First-principles data

[r2SCAN+rVV10] α-cristobalite SiO2(101) with 4.9 single silanols per nm², band of the O-H stretch of OH bonded to Si (one mode per cell) at the reacting site after the step O-HfCl3* + tBuOH → O-HfCl2(OtBu)* + HCl (earlier: HfCl4 binds at O-H and loses Cl as HCl), 1.6 nm² cell (remark: the product may have lower forms): bond length averaged over the stretching bonds = 0.962 angstrom, longitudinal interatomic force constant (Cartesian IFC) of the bond = 50.0 eV/Å²